{"formula": "bare bixbyite Y2O3(111)", "case": "etch step CH3F(g) → CH3 (on 1 O) + F (on 3 Y) (CH3F breaking its C-F bond), 1.94 nm² cell", "xc": "RPBE//r2SCAN+rVV10", "remark": "not checked against measurements", "pre-reaction adsorption energy (negative = favorable) [eV]": -0.26, "ΔE (separated reactants → product) [eV]": -2.24}
{"formula": "gas-phase formation of WH3(CH3)3 and CH4 from WH2(CH3)4 and H2 by protonolysis", "xc": "transition-state theory with Eckart tunneling on r2SCAN-D4//ωB97X-D3(BJ)", "remark": "the same calculation in ωB97M-V missed its lab check on rates", "log10(k∞/cm³ molecule⁻¹ s⁻¹) at 100 °C": -19.9, "log10(k∞/cm³ molecule⁻¹ s⁻¹) at 200 °C": -18.4, "log10(k∞/cm³ molecule⁻¹ s⁻¹) at 300 °C": -17.4, "log10(k∞/cm³ molecule⁻¹ s⁻¹) at 400 °C": -16.7}
{"formula": "hydroxylated (-111) surface of monoclinic HfO2 (2.3 terminal OH/nm², 2.3 bridging OH/nm², 2.3 H2O/nm²)", "case": "C atom (in C5H7O2; bonded to O and 2 C; one of 2 alike) of reacted acetylacetone (enol) (split into C5H7O2 (on Hf) and H (on O)), coverage 0.76 per nm²", "xc": "r2SCAN on r2SCAN+rVV10 geometries", "remark": "other products may be lower", "initial-state Bader charge of C (no core hole) [e]": 0.82, "Bader charge on C in the core-hole state, including the charge of the hole [e]": -0.34, "Bader electrons gained by the adsorbate upon core-hole creation (overestimates the charge transfer)": 0.16, "max–min spread in initial-state C 1s chemical shifts among like atoms [eV]": 0.07}
{"formula": "Ru", "sg": "P63/mmc, hexagonal", "case": "ordered substitutional alloy with Ca occupying 1/16 of the Ru sites, neutral Ru15Ca cell of symmetry P-6m2, in tension along [0001], other stresses relaxed", "xc": "r2SCAN meta-GGA", "remark": "run without spin, though a magnetic state lies lower at the highest stress", "transverse strain ε⊥ orthogonal to [2-1-10] and the load under an applied tensile strain of 1% [%]": -0.2, "transverse strain ε⊥ orthogonal to [2-1-10] and the load under an applied tensile strain of 2.5% [%]": -0.6, "transverse strain ε⊥ orthogonal to [2-1-10] and the load under an applied tensile strain of 5% [%]": -1.1, "transverse strain ε⊥ orthogonal to [2-1-10] and the load under an applied tensile strain of 7.5% [%]": -1.5, "transverse strain ε⊥ orthogonal to [2-1-10] and the load under an applied tensile strain of 10% [%]": -2.0, "transverse strain ε⊥ orthogonal to [2-1-10] and the load under an applied tensile strain of 12.5% [%]": -2.4}
{"formula": "zinc-blende AlAs", "sg": "F-43m, cubic", "case": "O-O pair (O_As–O_As), charge +2, C2v symmetry, local vibrational mode: the 6th highest of 10 found about its light atoms, in a phonon gap", "xc": "r2SCAN meta-GGA", "remark": "its lab check passed, but had no case like this; further local modes may be missing", "vibrational frequency in the harmonic approximation [cm⁻¹]": 310, "harmonic wavenumber ν̃ of the doubly ¹⁸O-labelled defect (both ¹⁶O replaced) [cm⁻¹]": 303}
{"formula": "ZrC", "sg": "Fm-3m, cubic", "case": "Zn diffusion via vacancies, on C's site, paired with a vacancy of C", "xc": "optB86b-vdW on r2SCAN geometries", "remark": "not checked against measurements; activation energies built on it missed their lab check", "migration barrier in all three dimensions [eV]": 3.28, "energy of the highest solute–vacancy exchange transition state above the lowest-energy solute–vacancy pair [eV]": 1.88}
{"formula": "bare Mo(110) surface", "case": "C atom (in CO; bonded to O, and to 3 Mo of the surface) of the adsorbed product of the step CCTBA → CO* + C11H10Co2O5* (CCTBA dissociates at its Co-C bond), coverage 0.89 per nm²", "xc": "r2SCAN ΔSCF on r2SCAN+rVV10 geometries", "remark": "not checked against measurements; the product may have lower forms", "core-level C 1s binding-energy shift (relative to C bonded to O and Co in gaseous CCTBA, a mean over 6 such atoms, after adding the adsorbate-free surface's work function) [eV]": -4.09, "initial-state part of the C 1s shift (relative to C bonded to O and Co in gaseous CCTBA, a mean over 6 such atoms, after adding the adsorbate-free surface's work function) [eV]": -0.68, "final-state (screening) part of the C 1s shift (relative to C bonded to O and Co in gaseous CCTBA, a mean over 6 such atoms, after adding the adsorbate-free surface's work function) [eV]": -3.41}
{"formula": "wurtzite AlN", "case": "Cr atom occupying an Al lattice site (Cr_Al), charge +1, spin 1, about C3v symmetry, nucleus: Al with 4 N at 1.87 to 1.94 Å, 3.07 Å from the atom with the most spin, mean of 3 alike", "xc": "DD-PBE0 on HSE06 geometries", "remark": "the isotropic part lacks core polarization", "²⁷Al isotropic hyperfine coupling constant [MHz]": 8.07, "²⁷Al dipolar hyperfine coupling b (A∥ = a_iso + 2b) [MHz]": 1.06}
{"formula": "β-Si3N4(0001) with 6.0 F and 6.0 NH per nm², after replacing 1.3 N per nm² by 3 F each", "case": "1.50 nm² cell", "xc": "HSE06//r2SCAN+rVV10", "remark": "a rebuilt layer, which a real surface needn't reach", "local LUMO energy in the slab's upper half (vacuum level as zero) [eV]": -1.24}
{"formula": "Ti5Si3", "sg": "P63/mcm, hexagonal", "case": "Ar at a vacancy trap on the Ti sublattice, the lowest of the inequivalent Ti sites, Ar next to 5 Ti and 3 Si", "xc": "r2SCAN meta-GGA", "remark": "not checked against measurements; includes the vacancy's move to another kind of site", "binding energy Eb between the vacancy and the Ar interstitial (zero-point vibrations omitted, positive if binding is favourable) [eV]": 0.89, "ZPE-corrected binding energy of interstitial argon to the vacancy (positive for attraction) [eV]": 0.90}
{"formula": "first transition state in the aqueous cleavage of the Ge-Ge bond of Ge(OGeH3)3-GeH3 (a cluster model of germanium under its native oxide) by F⁻", "case": "3 further explicit waters, etchant at 1 mol/L, associative path; at this point: Ge-F forms", "xc": "ωB97M-V/SMD//B3LYP-D4", "WBI of the Ge–Ge bond to the leaving group": 0.91, "IAO charge on the central Ge atom [e]": 1.30, "IAO atomic charge on the departing Ge atom [e]": 0.29, "WBI of the forming Ge–F bond": 0.15}
{"formula": "Ge4Se3S", "sg": "P-1", "case": "interstitial Mg, an ordered alloy, in the growth that favours it most, with chemical potentials relative to the elements of -2.93 eV for Mg", "xc": "r2SCAN+rVV10 with HSE06 band edges", "remark": "a lower state may be missing; the guest may have taken a host atom's site; not checked against measurements", "E_form at the VBM (q = 0) [eV]": 3.04}
{"formula": "monoclinic ZrO2", "sg": "P21/c, monoclinic", "case": "Ge-La pair (Ge_Zr–La_Zr), charge 0, spin 1/2, about C1 symmetry, nucleus: O with 3 Zr at 2.06 to 2.14 Å, 2.7 Å from the atom with the most spin", "xc": "HSE06 hybrid DFT", "remark": "a lower, rearranged state exists", "Fermi contact hyperfine coupling a_iso of ¹⁷O [MHz]": -4.87, "anisotropic part b of the ¹⁷O hyperfine interaction (A∥ = a_iso + 2b) [MHz]": -3.72, "nuclear quadrupole coupling constant of ¹⁷O [MHz]": -0.60, "ηQ": 0.48, "spin density integrated over the atom's Voronoi cell [electrons]": 0.020, "PAW-sphere s spin population of the atom [electrons]": 0.001}
{"formula": "Si3H8* → SiH3SiH2SiH2* + H* on Si-terminated C54-TiSi2(111) with preadsorbed C6H6 at 1.7 nm⁻²", "case": "1.82 nm² cell", "xc": "optB88-vdW//rev-vdW-DF2", "remark": "the same calculation in rev-vdW-DF2 missed its lab check on clean surfaces' barriers; an adsorbed state may be short-lived; the saddle is mainly another motion than the bond's breaking", "reverse activation energy relative to the separately adsorbed products [eV]": 0.40}
{"formula": "Al3Ir", "sg": "P63/mmc, hexagonal", "case": "freestanding 0.43-nm-thick (11-20)-oriented thin film, 2 atomic layers, 300 K, current along [0001]", "xc": "RPBE on rescaled r2SCAN geometries", "remark": "not checked against measurements", "ballistic conductance per unit width G/W [G₀/nm]": 2.86, "ballistic conductance per unit area [×10¹⁵ S/m²]": 0.513, "specific ballistic conductance (G/A) divided by its bulk value": 1.36, "bulk-normalized conductivity (CRTA, same τ as bulk)": 1.37}
{"formula": "H-terminated Si(100)-(2×1) (one H per dimer atom)", "case": "etch step (*Si)2(*SiH)Si• + Cl2(g) → (*Si)2(*SiH)SiCl + Cl(g) (the dangling bond taking Cl from Cl2), 1.18 nm² cell", "xc": "RPBE//r2SCAN+rVV10", "remark": "r2SCAN+rVV10 missed its lab check on barriers; semilocal DFT tends to lower or remove radicals' barriers", "activation energy from the adsorbed state [eV]": 0.14}
{"formula": "SiO2(101) (α-cristobalite, 4.9 single silanols/nm²)", "case": "reaction La-O-H* + ZrCl4 → La-O-ZrCl3* + HCl (next cycle's ligand exchange; following O-H* + LaCp3 → O-La(C5H5)2* + CpH and then O-La(C5H5)2* + H2O → O-La(C5H5)(OH)* + CpH and then O-La(C5H5)(OH)* + H2O → O-La(OH)2* + CpH; the grafted La is bonded to two O and two OH of the surface), 1.63 nm² cell", "xc": "transition-state theory on RPBE//r2SCAN+rVV10", "remark": "r2SCAN+rVV10 missed its lab check on barriers; a lower path may exist; the starting surface has a lower form", "log10(k/s⁻¹) from the adsorbed state at 100 °C": 2.8, "log10(k/s⁻¹) from the adsorbed state at 200 °C": 5.1, "log10(k/s⁻¹) from the adsorbed state at 300 °C": 6.6, "log10(k/s⁻¹) from the adsorbed state at 400 °C": 7.7}
{"formula": "surface reaction IrF6_ads → IrF5_ads + F_ads on Ir(111) with 7.8 × 10¹⁴ cm⁻² of preadsorbed O", "case": "1.03 nm² cell", "xc": "harmonic transition-state theory on RPBE//rev-vdW-DF2", "remark": "may be too fast, as any rise to the separated fragments isn't counted", "log₁₀ of the forward rate constant kf (s⁻¹) at 200 °C": -3.2, "log₁₀ of the forward rate constant kf (s⁻¹) at 300 °C": -0.5, "log₁₀ of the forward rate constant kf (s⁻¹) at 400 °C": 1.4, "log10 of the reactive sticking coefficient at 300 °C, neglecting site blocking by the layer": -14.8}
{"formula": "ZB GaAs", "case": "N-H pair (N_As–H_i), charge 0, spin 1/2, about C3v symmetry, nucleus: Ga with 1 H at 2.19 Å and 3 As at 2.43 Å, with the most spin", "xc": "HSE06 hybrid DFT", "remark": "the isotropic part lacks core polarization", "isotropic hyperfine parameter a(⁶⁹Ga) [MHz]": 1227, "dipolar hyperfine coupling T(⁶⁹Ga) (A∥ = A_iso + 2T) [MHz]": 100}
{"formula": "hydroxylated α-Al2O3(0001) surface with 15.3 bridging OH groups per nm²", "case": "V atom (in C6H14O3V; bonded to 3 O, and to O of the surface) of the adsorbed product of the step O-H* + VO(OiPr)3 → O-VO(OiPr)2* + iPrOH, coverage 0.73 per nm²", "xc": "HSE06 ΔSCF on r2SCAN+rVV10 geometries", "remark": "its lab check passed, but had no case like this; its calibration, in a metal, may not carry over; the product may have lower forms; less sure, as electrons probably drifted into a level that the hole pulls down; less sure for a transition metal in a compound", "V 2p3/2 core-level binding energy (CLBE, from the surface's pre-adsorption vacuum level, aligned to one measured peak) [eV]": 521.48}
{"formula": "zircon-type ZrSiO4", "case": "Al-vacancy pair (Al_Si–V_O), charge 0, spin 1/2, about Cs symmetry", "xc": "DD-PBE0 on HSE06 geometries", "total spin population on the Al atoms [electrons]": 0.40, "total spin population on the O atoms [electrons]": 0.30, "total spin population on the Si atoms [electrons]": 0.01, "total spin population on the Zr atoms [electrons]": 0.30}
{"formula": "amorphous In-Ga-Zn oxide (In:Ga:Zn = 1:4:1)", "case": "O atom (neighbours Ga at 1.82 Å (which has 4 O), Zn at 1.93 Å (3 O), In at 2.11 Å (6 O)), defect-free, quenched sample 4", "xc": "HSE06 ΔSCF on r2SCAN geometries", "remark": "not checked against measurements; a learned potential made the glass", "O 1s binding energy relative to the average for oxygen in the defect-free film [eV]": -0.54}
{"formula": "RuSi", "sg": "Pm-3m, cubic", "case": "Sb atom occupying a Ru lattice site (Sb_Ru)", "xc": "RPBE on r2SCAN geometries", "remark": "not checked against measurements; may not be converged with the cell's size", "Sb impurity formation energy, referenced to bulk Sb and bulk Ru [eV]": 6.35}
{"formula": "[GeF(OH)2]- in aqueous media", "case": "trigonal pyramidal, singlet", "xc": "B3LYP-D4/C-PCM with no outer waters", "Ge-F distance [Å]": 1.914, "shortest bond distance r(Ge–OH) [Å]": 1.887, "longest Ge–OH bond length [Å]": 1.902}
{"formula": "Nb", "sg": "Im-3m, cubic", "case": "N-vacancy pair (N_i–V_Nb)", "xc": "r2SCAN meta-GGA", "remark": "not checked against measurements", "relative formation energy of N (most stable site = 0) [eV]": 2.64}
{"formula": "zinc-blende ZnS", "sg": "F-43m", "case": "Pb on Zn's site", "xc": "HSE06 hybrid DFT", "ZPL of the conduction-band-to-defect transition (initial charge state +1) [eV]": 2.18, "reorganization energy for electron capture by the q = +1 defect [eV]": 0.46, "average phonon energy for electron capture in charge state +1 [meV]": 37, "lower bound on the HR factor for electron capture at charge +1": 12.4, "classical barrier for nonradiative electron capture in the +1 charge state [eV]": 1.58, "peak emission energy Eem for electron capture at charge +1 (if radiative) [eV]": 1.71}
{"formula": "a-InZnO (In:Zn = 2:1)", "case": "In atom (with a share of the trapped electrons; neighbours O at 2.20, 2.22, 2.23 and 2.40 Å; nearest metal In at 2.94 Å; 3.37 Å from the defect) at interstitial H (charge -1; as a hydroxyl; nearest metals In at 2.4 Å, In at 2.7 Å, In at 2.7 Å, In at 3.3 Å and In at 3.4 Å)", "xc": "r2SCAN ΔSCF", "remark": "not checked against measurements; a learned potential made the glass; it may ionize in a larger cell; metals trap two of the electrons, and in HSE06 such forms are almost never as stable as charge +1; without the cell's charged background, about 0.2 eV higher per unit of positive charge", "In 3d binding energy relative to the average for indium in the defect-free film [eV]": -0.35}
{"formula": "HfS2 (P-3m1) with N replacing 2.08% of the S atoms, i.e. 6.2×10²⁰ N atoms per cm³", "case": "bulk layered crystal, periodic array of neutral dopants, at the undoped r2SCAN+rVV10 lattice, no spin-orbit coupling", "xc": "LAK on r2SCAN+rVV10 geometries", "remark": "not checked against measurements", "hole–dopant scattering potential (rms matrix element × cell volume) for states 0.58 Å⁻¹ apart and 0.04 eV from the band edge [eV Å³]": 28}
{"formula": "bare Ge(111), with adatoms and rest atoms (2×2)", "case": "etch step ClF3(g) → ClF (near the surface, with no covalent bond to it) + 2 F (each on 1 Ge) (ClF3 breaking its Cl-F bond), 1.66 nm² cell", "xc": "r2SCAN+rVV10", "remark": "not checked against measurements; no saddle was found", "Ea from the start of the path [eV]": 0.00}
{"formula": "bare Mo2N(001) in its β phase", "case": "ordered monolayer of the thiol C18H38S (R-SH → RS* + ½ H2, R = octadecyl)", "xc": "rev-vdW-DF2", "remark": "not checked against measurements; r2SCAN+rVV10's magnetism here may be an artefact; the uncoated surface has a lower, rebuilt form; a small difference, which magnifies errors", "energy change per molecule added on taking the packing density from 3.69 to 5.54 per nm² (negative if energy is released) [eV]": -3.0}
{"formula": "(CH3)2NNH2* → CH3N(CH2)NH2* + H* on Rh(111) precovered with 7.9 NH/nm²", "case": "1.01 nm² cell", "xc": "rev-vdW-DF2", "remark": "this method missed its lab check on clean surfaces' barriers; the barrier may be too high, as the path starts above the reactants' lowest state; it binds differently on the clean surface", "change in transition-state energy from the clean surface, with both energies relative to the gas [eV]": 1.68}
{"formula": "A-type La2O3", "case": "Al-F pair (Al_La–F_O), charge 0, spin 1/2, on the O site with 6 La at a mean 2.73 Å, about C1 symmetry, nucleus: La with 7 O at 2.33 to 2.74 Å, 6.68 Å from the atom with the most spin", "xc": "PBEsol on HSE06 geometries", "remark": "the cell is far too small for this state", "spin density integrated over the atom's Voronoi cell [electrons]": 0.007}